Calculated properties

elemental silicon (#227), struck Si lattice atom, PKA coordinated by 4 Si, 144-atom supercell, 0 K, recoil direction [0.03 -1 0.37], 43° from the direction to a bonded neighbor, impact parameter 1.2 Å with the Si atom 4.3 Å ahead, single trajectory, PKA energy 15.7 eV by r2SCAN molecular dynamics → kinetic energy of the struck atom (at 36.55 fs) 2.23 eV, kinetic energy of the struck atom (at 55.32 fs) 0.11 eV, kinetic energy of the struck atom (at 83.66 fs) 0.04 eV
germanium (#227), struck Ge lattice atom, PKA coordinated by 4 Ge, 144-atom supercell, 0 K, recoil direction [-0.04 -0.73 1], 35° from the direction to a bonded neighbor, impact parameter 0.6 Å with the Ge atom 4.0 Å ahead, single trajectory, PKA energy 51.4 eV by r2SCAN molecular dynamics → kinetic energy of the struck atom (at 59.18 fs) 5.08 eV, kinetic energy of the struck atom (at 88.95 fs) 3.97 eV, kinetic energy of the struck atom (at 134.08 fs) 0.31 eV, kinetic energy of the struck atom (at 201.88 fs) 0.11 eV, kinetic energy of the struck atom (at 298.81 fs) 0.20 eV, kinetic energy of the struck atom (at 446.33 fs) 0.79 eV
trisilicon tetranitride, struck N lattice atom, β-Si₃N₄ structure, single trajectory of a PKA given 17.2 eV, initially on a threefold axis and coordinated by 3 Si, 182-atom supercell, T = 0 K, recoil direction [-0.01 0.26 -0.26 -1], 64° from the direction to a bonded neighbor, impact parameter 1.5 Å with the N atom 2.4 Å ahead by r2SCAN molecular dynamics → kinetic energy of the struck atom (at 2.97 fs) 15.24 eV, kinetic energy of the struck atom (at 3.74 fs) 14.41 eV, kinetic energy of the struck atom (at 5.36 fs) 12.65 eV, kinetic energy of the struck atom (at 8.02 fs) 9.85 eV, kinetic energy of the struck atom (at 12.28 fs) 5.55 eV, kinetic energy of the struck atom (at 18.43 fs) 2.05 eV
SiGe (F-43m), recoiling Si atom, bonded to 4 Ge, 144-atom cell at 0 K, kicked about 3° off [100], 53° from pointing at a bonded neighbour, on a line that passes 1.8 Å from the Ge atom 4.2 Å ahead, one trajectory after a recoil of 18.8 eV by r2SCAN molecular dynamics → kinetic energy of the struck atom (at 416.15 fs) 0.34 eV, kinetic energy of the struck atom (at 622.75 fs) 0.70 eV
hafnium dioxide, struck O lattice atom, monoclinic baddeleyite structure, axes a < b < c, β = 99°, bonded to 3 Hf, 192-atom cell at 0 K, kicked about 3° off the line of one of its bonds, towards that neighbour, 3° from pointing at a bonded neighbour, 68° from the c axis, on a line that passes 0.1 Å from the Hf atom 2.0 Å ahead, one trajectory after a recoil of 35.7 eV by r2SCAN molecular dynamics (remark: the pseudopotentials are a few % off in the closest collision) → kinetic energy of the struck atom (at 2.71 fs) 28.76 eV, kinetic energy of the struck atom (at 3.82 fs) 17.77 eV, kinetic energy of the struck atom (at 5.66 fs) 0.37 eV, kinetic energy of the struck atom (at 8.57 fs) 20.50 eV, kinetic energy of the struck atom (at 12.55 fs) 24.83 eV, kinetic energy of the struck atom (at 18.55 fs) 13.23 eV
carborundum (#186), struck C lattice atom, polytype 4H, site: one of the inequivalent positions, coordination: 4 Si, cell: 192 atoms at 0 K, recoil direction: [0.59 -1 0.41 -0.04], angle to bonded-neighbor direction: 34°, impact parameter: 0.4 Å to C lying 3.0 Å ahead, recoil energy: 29.7 eV, one run by r2SCAN molecular dynamics → kinetic energy of the struck atom (at 272.57 fs) 0.25 eV
magnesia (#225), struck Mg lattice atom, 39.1 eV PKA bonded to 6 O, 184-atom supercell, 0 K, recoil along [-0.03 0.87 1], 41° from the direction to a bonded neighbor, impact parameter 0.2 Å relative to the Mg atom 3.0 Å ahead, single trajectory by r2SCAN molecular dynamics → kinetic energy of the struck atom (at 3.19 fs) 36.89 eV, kinetic energy of the struck atom (at 4.48 fs) 34.56 eV, kinetic energy of the struck atom (at 7.13 fs) 27.85 eV, kinetic energy of the struck atom (at 10.03 fs) 19.79 eV, kinetic energy of the struck atom (at 15.4 fs) 2.27 eV, kinetic energy of the struck atom (at 22.81 fs) 0.10 eV
AlN (P63mc), recoiling N atom, wurtzite structure, bonded to 4 Al, 192-atom cell at 0 K, kicked about 3° off [0001], 69° from pointing at a bonded neighbour, on a line that passes 0.2 Å from the Al atom 3.1 Å ahead, one trajectory after a recoil of 74 eV by r2SCAN molecular dynamics → kinetic energy of the struck atom (at 2.47 fs) 70.67 eV, kinetic energy of the struck atom (at 3.54 fs) 67.93 eV, kinetic energy of the struck atom (at 5.37 fs) 58.21 eV, kinetic energy of the struck atom (at 7.75 fs) 12.54 eV, kinetic energy of the struck atom (at 11.95 fs) 13.32 eV, kinetic energy of the struck atom (at 17.16 fs) 11.39 eV